{"compound": "orthorhombic K2NaMnO4", "space_group": "Fddd", "method": "r2SCAN+U and HSE06", "static dielectric constant": 9.4}
{"compound": "BaCaSn", "space_group": "Pnma", "method": "r²SCAN", "rms displacement along one axis at 298 K (Ba) [Å]": 0.127, "rms displacement along one axis at 298 K (Ca) [Å]": 0.118, "rms displacement along one axis at 298 K (Sn) [Å]": 0.110}
{"compound": "anti-CdCl2-type cesium monoxide", "space_group": "R-3m", "method": "r2SCAN+rVV10 and r2SCAN", "mean longitudinal polar phonon [meV]": 37}
{"compound": "YCuZnAs2", "space_group": "P3m1", "method": "r²SCAN", "energy above hull [meV/atom]": 9, "cohesive energy [eV/atom]": 3.86, "density [g/cm³]": 6.27}
{"compound": "trigonal BaAl2Ti2O8", "space_group": "P-3", "method": "r²SCAN", "rms displacement along one axis at 0 K (Ba) [Å]": 0.042, "rms displacement along one axis at 0 K (Al) [Å]": 0.046, "rms displacement along one axis at 0 K (Ti) [Å]": 0.041, "rms displacement along one axis at 0 K (O) [Å]": 0.064}
{"compound": "tetragonal Cu4HfS4", "space_group": "I-42m", "method": "r²SCAN", "largest longitudinal e [C/m²]": 0.05, "largest longitudinal d [pC/N]": 0.5, "largest shear d [pC/N]": 2.6, "size of hydrostatic d [pC/N]": 0.0, "largest longitudinal g [mV m/N]": 6.6, "largest thickness coupling k2 [%]": 0.0}
{"compound": "orthorhombic Ba2BiVO6", "space_group": "Cmc2_1", "method": "r²SCAN", "rms displacement along one axis at 0 K (Ba) [Å]": 0.041, "rms displacement along one axis at 0 K (Bi) [Å]": 0.034, "rms displacement along one axis at 0 K (V) [Å]": 0.043, "rms displacement along one axis at 0 K (O) [Å]": 0.068}
{"compound": "La2MnGaO6", "space_group": "P21/c", "method": "r2SCAN+U", "formation energy [eV per atom]": -3.02}
{"compound": "2H-molybdenum(IV) selenide", "system": "evaluated at temperature T = 300 K", "method": "r2SCAN+rVV10", "median speed (heat carriers along the worst direction) [km/s]": 1.3, "median lifetime (heat carriers along the worst direction) [ps]": 94}
{"compound": "rhombohedral AgInTeSe", "space_group": "R3m", "method": "r2SCAN+rVV10", "vibrational free energy (50 K) [meV/atom]": 17, "vibrational free energy (100 K) [meV/atom]": 8, "vibrational free energy (200 K) [meV/atom]": -24, "vibrational free energy (298 K) [meV/atom]": -68, "vibrational free energy (600 K) [meV/atom]": -247, "vibrational free energy (1000 K) [meV/atom]": -545}
{"compound": "AlOCl", "space_group": "Pmmn", "method": "r2SCAN and r2SCAN+rVV10", "static dielectric constant": 6.4}
{"compound": "Dy3NiGaSe7", "space_group": "P63", "system": "at 300 K", "method": "r²SCAN", "frequency below which heat is carried in 100 nm grains (50%) [cm-1]": 34, "frequency below which heat is carried in 100 nm grains (90%) [cm-1]": 90}